DFT results

formula	symmetry	method	remark	result
LuKO2	R-3m	PBEsol	-	lowest optical phonon frequency at Γ (imaginary shown as negative) 103.6 cm⁻¹; mean high-frequency relative permittivity 3.738; long-wavelength index of refraction (isotropic average) 1.933; linear birefringence (e-ray index minus o-ray index) -0.161
Na3KSiCN4	Cm	PBEsol	doubtful: the cell and its end members may not have kept one structure	energy of mixing ΔE_mix (reference states: K4SiCN4 and Na4SiCN4, both in space group C2/m) 19.00 meV/atom